First-principles data

compound & space group & system & theory & remark & result & measured \\
\hline
HgTe & I$\bar{4}$m2, tetragonal & (100) slab, d$_{slab}$ = 5.9 Å & r²SCAN+rVV10 & - & E$_{vac}$ − E$_F$ 5.10 eV & HgTe (F-43m): work function = 5.9 eV \\
hcp Fe & P63/mmc & (0001) surface, 15.4 Å film & DFT (PBE) & doubtful & E$_{vac}$ − E$_F$ 5.17 eV & Fe (Im-3m): work function = 4.48 eV (thermionic emission) \\
In$_6$Au$_4$Rb & P$\bar{6}$m2, hexagonal & - & SCAN & doubtful & electronic density of states near the Fermi level (within about 0.4 eV) 0.303 states/eV per atom & - \\
Pb$_2$SnS$_3$ & Immm, orthorhombic & (010) slab, d$_{slab}$ = 8.8 Å & DFT (PBEsol) & - & electron affinity χ 3.62 eV & - \\